Calculated properties

crystal & symmetry & method & bulk modulus [GPa] \\
\hline
GdCuPb & P63mc & r2SCAN meta-GGA & 75 \\
LiO6SbTe & P-31c & r2SCAN meta-GGA & 73 \\
Pd6AuZn & C2/m & r2SCAN meta-GGA & 174 \\
Sr2IrN2 & I4/mmm & r2SCAN meta-GGA & 77 \\